Computed values

[DFT (PBEsol)] CaZnSn [F-43m], neutral Zn vacancy, 24-atom cell: DOS within ~0.4 eV of E_F = 0.269 states/eV per atom
[r2SCAN meta-GGA] ZrVS4 [Pc, no. 7]: enthalpy of formation = -1.28 eV/atom
[r2SCAN meta-GGA] TlCuMnSe2 [I-4m2, no. 119], neutral missing Se atom, 25-atom supercell, elemental reference states (remark: not the ground state): formation energy E_f = 3.14 eV
[SCAN+rVV10] silicon(IV) oxide (SiO2) [P6322, no. 182], Nb at the Si position, on 1 of 12 sublattice sites (remark: doubtful: the cell's symmetry or starting geometry may have kept it from a lower structure): theoretical largest spacing between adjacent energy levels near the Fermi level = 4.488 eV, theoretical electronic gap between occupied and empty levels = 0.000 eV; vs experiment: undoped SiO2 (quartz, P3121): band gap 9.0 eV (approximate)
[SOGGA] Sc4HfAl2 [R-3m], (10-11) surface, 12.3 Å film (remark: doubtful: it includes the strain energy of another functional's geometry): E_surf = 1.62 J m-2
[HSE06 hybrid DFT] Ni8P [I4/mmm, no. 139], (100) facet, film 10.9 angstroms in thickness (remark: doubtful: it includes the strain energy of another functional's geometry): E_surf = 1.36 J m-2
[HSE06 hybrid DFT] Mg2MnSe3 [Imm2, no. 44], (100) facet, film 6.3 angstroms in thickness (remark: not the ground state): theoretical band gap E_g = 2.89 eV
[r2SCAN meta-GGA] D024 TiPd3 [P63/mmc, no. 194], Bi at the Ti position (site 2 of 2), on 1 of 12 sublattice sites: ΔE_sub = 2.06 eV